Simulation summary

O-site N near the a-HfO2/a-InGa3Zn2O8 interface, 1.5 Å into the amorphous InGa3Zn2O8 from interface 1, at a site bonded to 2 Ga + 1 Hf | HISS (remark: one site in one model; includes a wider rearrangement of the stack; not converged with the cell's size; the same calculation in HSE06 missed its lab check) | effective correlation energy U_eff at charge state 0 -1.13 eV